crystal; symmetry; system; theory; remark; result
amorphous In-Ga oxide (In:Ga = 1:1); -; "Ga atom (bonded to 5 O; 3.39 Å from the defect) at an O vacancy holding one H (charge +1; as H on metal; the missing O was bonded to 1 In and 2 Ga; nearest metals Ga at 1.6 Å, In at 2.2 Å, Ga at 2.8 Å, In at 3.4 Å and Ga at 3.6 Å)"; r²SCAN; "not checked against measurements; a learned potential made the glass; includes a lasting rearrangement of the glass; without the cell's charged background, about 0.2 eV higher per unit of positive charge; with the core hole its sign may differ"; "initial-state Ga 1s core-level shift (CLS) from the mean Ga binding energy in the defect-free film 0.11 eV; initial-state Ga 1s core-level shift (CLS) from the same atom's binding energy in the pristine structure 0.23 eV"
m-HfO2; -; complex formed by a hydrogen interstitial defect and a substitutional titanium impurity at the hafnium site (H_i–Ti_Hf), N↑ − N↓ equivalent to 1 μB at q = -2 and 2 μB at q = -3; HISS + one-dimensional multiphonon theory with HSE06 coupling; "the pair isn't bound at some charges; such values missed their lab check badly, and real capture can be far faster"; direct multiphonon electron capture cross-section at 300 K, charge state -2 1.4e-19 cm²
tetragonal HfO4Si; No. 141; complex formed by a silicon-on-hafnium antisite defect and a substitutional fluorine impurity at the oxygen site (SiHf–FO), charge +1, atom: F with 1 Si at 1.65 Å and 1 Hf at 2.44 Å, part of the defect; r²SCAN; -; ground-state q_Bader(F) -0.85 e
amorphous Ga-Zn oxide (Ga:Zn = 1:1); -; "O atom (neighbours Ga at 1.92 Å (which has 4 O), Ga at 1.94 Å (4 O), Ga at 2.02 Å (4 O), Zn at 2.05 Å (4 O); 3.96 Å from the defect) at an O vacancy (charge +2; the missing O was bonded to 2 Ga and 1 Zn; nearest metals Ga at 2.0 Å, Ga at 2.1 Å, Zn at 2.5 Å, Ga at 3.3 Å and Ga at 3.4 Å), 1 eV broadening, energy scale calibrated to ZnO's measured peak"; LAK with a full core hole on r2SCAN geometries; "such values missed their lab check; a learned potential made the glass"; "E_onset (O K-edge, σ = 0.25 Mb) 533.08 eV; centroid energy of the O K-edge absorption spectrum between 528 and 548 eV 538.75 eV; energy position E_max of the only O K-edge XAS maximum 535.3 eV"